{"compound": "elementary step HCHO* ⟶ HCO* + H* on a Ru(0001) surface precovered with 2,3-dimethylbutadiene at 1.3 nm⁻²", "system": "1.59 nm² cell, dmbd: 2,3-dimethylbutadiene", "method": "rev-vdW-DF2", "remark": "this method missed its lab check on clean surfaces' barriers", "activation barrier relative to the adsorbed reactant [eV]": 0.16}
{"compound": "the reaction N2O* → NO* + N* on Ir(111) precovered with 9.7 O per nm²", "system": "1.03 nm² cell", "method": "rev-vdW-DF2", "remark": "this method missed its lab check on clean surfaces' barriers; the layer rearranges into a higher form than its reference, and a lower one may exist; the search may have missed a lower arrangement of the layer", "activation barrier relative to the adsorbed reactant [eV]": 1.37, "transition-state energy relative to the separately adsorbed products [eV]": 0.74, "transition-state energy referenced to the vapor-phase reactant [eV]": 1.15}